{"compound": "hydrogen substituting for oxygen (H_O) in a-InGaZnO4 at a low density of 4.75 g/cm³", "system": "mean over 5 sites with 2 In + 1 Ga around the site", "method": "HSE", "remark": "a learned potential made the glass; not checked against measurements; the RPA puts such levels lower in energy; some of its traps are shallow in r2SCAN, and may ionise in a larger cell", "(+1/-1) level's depth below the conduction band minimum [eV]": -0.21, "thermodynamic transition level ε(+1/-1) measured downwards from the CBM, after any downhill hop in each charge state [eV]": -0.31}